monoclinic Cd2Zn2PSe2I (Pc) by HSE06 → calculated band gap Eg 2.1 eV